First-principles data

With MACE-MPA-0 (machine-learned potential), we obtain for SrCaMg4As2P2 [Cmmm] (remark: doubtful: the cell and its end members may not have kept one structure) a mixing energy relative to SrMg$_{2}$AsP and CaMg$_{2}$AsP in the Cmmm structure of 2.369 meV/atom.